DFT results

1. HfZr2V2N5 (space group R-3m), neutral Hf vacancy, 40-atom cell: HSE06 hybrid DFT (remark: doubtful) total magnetization of the cell 3.065 μB, largest atomic spin magnetic moment 1.951 μB
2. NiCdF6 (space group R-3), Ag substituting for Cd, 1 in 4: BLYP total magnetization of the cell 1 μB, largest atomic spin magnetic moment 0.460 μB
3. monoclinic calcium metagermanate (space group C2/c), neutral Ca-on-Ge antisite, 40-atom cell: HSE06 hybrid DFT (remark: doubtful: two programs disagree under PBEsol) total magnetization of the cell 2 μB
4. monoclinic lutetium vanadate (space group C2/c), Ga substitutional on vanadium, 1 in 4: r2SCAN meta-GGA total magnetization of the cell 2 μB, largest atomic spin magnetic moment 0.642 μB
5. VCu5Al2 (space group Pmmm), neutral Cu-on-V antisite, 32-atom cell: DFT-LDA (remark: doubtful) total magnetization of the cell 1.679 μB
6. rhombohedral Zn₂ScSbO₆ (space group R3), neutral missing Sc atom, 40-atom cell: BLYP total magnetization of the cell 3 μB, largest atomic spin magnetic moment 0.230 μB
7. cubic NaCs₂AsBr₆ (space group Fm-3m), neutral missing Br atom, 30-atom cell: PBEsol+D3(BJ) total magnetization of the cell 1 μB, largest atomic spin magnetic moment 0.708 μB
8. monoclinic GaV₃O₈ (space group Cm), Ti substitutional on vanadium (site 1 of 3), 16.7% Ti: PBE0 total magnetization of the cell 3 μB, largest atomic spin magnetic moment 1.023 μB
9. orthorhombic NiNa₂O₂ (space group Cmc2₁), Co substitutional on Ni, 1 in 6: r2SCAN+rVV10 total magnetization of the cell 3 μB, largest atomic spin magnetic moment 2.511 μB
10. 1T-hafnium(IV) sulfide, Gd substitutional on Hf, 1 in 9: r2SCAN+D3(BJ) (remark: doubtful) total magnetization of the cell 6.915 μB, largest atomic spin magnetic moment 6.754 μB
11. triclinic tellurium(IV) bromide (space group P-1), neutral Li interstitial, 30-atom cell: r2SCAN+D3(BJ) total magnetization of the cell 1.001 μB, largest atomic spin magnetic moment 0.394 μB
12. tetragonal SnAlAgSe₄ (space group I-4), As substitutional on Se, 1 in 20: r2SCAN meta-GGA total magnetization of the cell 1 μB, largest atomic spin magnetic moment 0.383 μB
13. tetragonal VGeO₄ (space group I-4), neutral vanadium interstitial, 30-atom cell: r2SCAN meta-GGA total magnetization of the cell 10 μB, largest atomic spin magnetic moment 2.307 μB
14. cubic SiN₂ (space group Pa-3), Cu substitutional on Si, 1 in 8: LAK total magnetization of the cell 1 μB, largest atomic spin magnetic moment 0.496 μB
15. Na2ScCrSe4 (space group P2/m), neutral Na vacancy (site 1 of 2), 32-atom cell: r2SCAN meta-GGA (remark: doubtful: the moment doesn't fit the electron count, so bands are partly filled on this k-mesh) total magnetization of the cell 11.44 μB, largest atomic spin magnetic moment 3.085 μB
16. cubic magnesium dioxide (space group Pa-3), Pt substitutional on Mg, 25% Pt: r2SCAN meta-GGA total magnetization of the cell 2.002 μB, largest atomic spin magnetic moment 0.332 μB
17. Pt5NiP (space group P4/mmm), Zn substituting for Ni, 1 in 4: DFT (PBEsol) (remark: doubtful: the cells may be in different spin or electronic states, so their differences needn't come from the stated change) total magnetization of the cell 1.396 μB
18. Al3B5N5P3 (space group Cm), neutral Al vacancy (site 3 of 3), 32-atom cell: r2SCAN+D3(BJ) (remark: doubtful: the moment doesn't fit the electron count, so bands are partly filled on this k-mesh) total magnetization of the cell 1.143 μB, largest atomic spin magnetic moment 0.157 μB
19. tetragonal PdPt₂ (space group I4/mmm), Ni substitutional on Pt, 1 in 18: DFT (PBEsol) (remark: doubtful) total magnetization of the cell 1.743 μB
20. RhCo3PtAg (space group Cm), In substituting for Ag, 1 in 6: DFT (PBEsol) (remark: doubtful) total magnetization of the cell 37.55 μB
21. M'-YTaO4 (space group P2/c), Mn substituting for Ta, 1 in 4: MS0 total magnetization of the cell 2 μB, largest atomic spin magnetic moment 1.747 μB
22. monoclinic TiZr₂Pb₃O₉ (space group Cm), Bi substitutional on Pb (7-fold site), 1 in 9: r2SCAN meta-GGA total magnetization of the cell 1 μB, largest atomic spin magnetic moment 0.420 μB
23. orthorhombic AgK₂Sb (space group Cmcm), Se substitutional on Sb, 12.5% Se: DFT-LDA (remark: doubtful) total magnetization of the cell 0.000 μB, largest atomic spin magnetic moment 0.000 μB
24. eulytine (bismuth orthosilicate), Zn substitutional on Bi, 1 in 8: DFT-LDA (remark: doubtful: the moment doesn't fit the electron count, so bands are partly filled on this k-mesh) total magnetization of the cell 0.553 μB, largest atomic spin magnetic moment 0.031 μB
25. rhombohedral tricalcium tungstate (space group R-3), vanadium substitutional on W (site 1 of 2), 1 in 4: r2SCAN meta-GGA total magnetization of the cell 1 μB, largest atomic spin magnetic moment 0.151 μB
26. orthorhombic ordered MgS₀.₂Se₀.₈ (space group Immm), P substitutional on S, 1 in 7: DD-RSH-CAM total magnetization of the cell 1 μB, largest atomic spin magnetic moment 0.468 μB
27. antiperovskite Co₃MgC, Li substitutional on Mg, 1 in 8: optPBE-vdW (remark: doubtful) total magnetization of the cell 9.071 μB
28. hexagonal Bi₂Ge₃O₉ (space group P6₃/m), C substitutional on O (next to 1 Ge), 1 in 18: r2SCAN meta-GGA total magnetization of the cell 2 μB, largest atomic spin magnetic moment 1.075 μB
29. wolframite-type gallium orthotantalate (space group P2/c), Y substitutional on Ta, 1 in 4: DFT (PBEsol) total magnetization of the cell 2 μB, largest atomic spin magnetic moment 0.229 μB
30. NdAl3B4O12 (space group R32), neutral B-on-Al antisite, 40-atom cell: TASK total magnetization of the cell 6 μB, largest atomic spin magnetic moment 2.871 μB
31. orthorhombic AgMgCsS₂ (space group Cmme), neutral missing Mg atom, 30-atom cell: DFT (PBEsol) (remark: doubtful: the moment doesn't fit the electron count, so bands are partly filled on this k-mesh) total magnetization of the cell 1.666 μB, largest atomic spin magnetic moment 0.221 μB
32. orthorhombic distrontium stannate (space group Cmce), vanadium substitutional on Sr, 25% V: WC total magnetization of the cell 1 μB, largest atomic spin magnetic moment 0.886 μB